Simulation summary

## RhPt [R-3m], (10-10) surface, 3.9 Å thick film
PBEsol results
near-Fermi-level density of states (DOS, window half-width ≈ 0.2 eV): 1.930 states/eV per atom

## TiVO$_4$ [Cmmm], (010) surface, 9.7 Å thick film
LDA results
near-Fermi-level density of states (DOS, window half-width ≈ 0.2 eV): 0.380 states/eV per atom
spin polarisation near the Fermi level: 85.71 %
largest atomic spin magnetic moment: 1.002 Bohr magnetons